Simulation summary

Q: What does TM give for Cs2KOI (P4/mmm) (remark: doubtful: the cell and its end members may not have kept one structure)?
A: The formation energy referenced to the Pm-3m phases of K3OI and Cs3OI is 17.19 meV per atom.